We ran DFT-LDA on IrSb in P6$_{3}$/mmc and found that its average DOS within approximately ±0.2 eV of the Fermi level is 0.495 states/eV per atom and its average band velocity magnitude at E$_{F}$ is 7.172 10⁵ m/s.

We ran HSE06 hybrid DFT on La$_{2}$ZrN$_{3}$ in P$\bar{3}$m1 and found that its average DOS within approximately ±0.2 eV of the Fermi level is 0.199 states/eV per atom, its shear modulus (VRH average) is 99.07 GPa, its VRH Young's modulus is 249.1 GPa, its elastic tensor component C$_{11}$ is 278.8 GPa, its elastic tensor component C$_{12}$ is 93.34 GPa and its elastic tensor component C$_{13}$ is 118.2 GPa.